monoclinic Hf<sub>5</sub>Zr<sub>3</sub>N<sub>8</sub> (P2/m, #10), ε<sub>biax</sub> = -2.25% in the (001) plane by MACE-MPA-0 (machine-learned potential) -> energy relative to the unstrained cell 16.23 meV/atom, mean in-plane stress, positive in tension -9.983 GPa
tetragonal Ti<sub>3</sub>Pd<sub>5</sub> (P4/mmm, #123), at 5 gigapascals by HSE -> volume 14.9 Å³/atom
cubic CrCu<sub>2</sub>Pd (Fm-3m, #225) by r²SCAN (remark: not the ground state) -> elastic constant C12 140.4 GPa, elastic constant C44 97.35 GPa, largest spin moment on one atom 3.809 μB, Poisson's ratio (Hill average) 0.390
Ca3Ag3AsP2 (P-6) by LDA (remark: without LO-TO splitting) -> top optical phonon 273 cm-1
rhombohedral ZrTiPd<sub>2</sub>Si<sub>2</sub> (R3m, #160), +2.4% biaxial strain in (11-20), no Poisson relaxation by HSE -> computed band gap 0.91 eV
Mn7Pt (P4/mmm) by GGA-PBEsol (remark: not the ground state; doubtful) -> net moment 0.34 μB/atom
Rb2NbSeCl5 (I4mm) by LDA (remark: doubtful) -> mean electron mass 1.84 m_e
cubic K<sub>3</sub>TeO<sub>4</sub>F (P-43m, #215) by HSE (remark: doubtful) -> hole mass (harmonic mean over directions) 5.142 m_e
hexagonal Ba<sub>3</sub>Mg<sub>3</sub>In<sub>2</sub>Ga (P-62m, #189) by GGA-PBEsol (remark: doubtful) -> density of states within about 0.2 eV of the Fermi level 0.884 states/eV per atom
hexagonal Mg<sub>7</sub>Tl (P-6m2, #187) by HSE -> volume 22.9 Å³/atom
stannite Cu2CdGeSe4 (I-42m), +2.4% uniaxial strain along [110] by r²SCAN -> energy relative to the unstrained cell 2.813 meV/atom, uniaxial stress, positive in tension 1.668 GPa
cubic Sr<sub>3</sub>CaO<sub>4</sub> (Pm-3m, #221) by AM05+U -> mean electron mass 0.53 m_e